Computed values

formula & system & functional & remark & result \\
\hline
Ru (0001), bare & reaction RuO4 → RuO3* + O* at a full inhibitor layer of (dimethylamino)trimethylsilane (bound by SiMe3(NMe2) → SiC5H14N* + ½ H2; 1.9 per nm²), 1.57 nm² of surface per supercell & rev-vdW-DF2//r2SCAN+rVV10 & not checked against measurements; its electronic state is in doubt; the inhibitors move aside, over an unknown barrier & reaction energy (from the separated reactants to the adsorbed products) -3.88 eV \\
MoO$_{2}$Cl$_{2}$* + B* -> MoO$_{2}$Cl* + BCl* on Mo (321) & - & optB88-vdW//rev-vdW-DF2 & this method puts whole depositions too far uphill & reaction energy (each species adsorbed separately) 0.12 eV \\
CO$_{2}$* → CO* + O* on Co(0001) & - & optB88-vdW//rev-vdW-DF2 & not checked against measurements & reaction energy (each species adsorbed separately) -1.15 eV \\
dissociation of adsorbed CHCHC into adsorbed CHC and CH on the Si-terminated NiSi$_{2}$(111) surface & - & optB88-vdW//rev-vdW-DF2 & not checked against measurements & reaction energy (each species adsorbed separately) 1.50 eV \\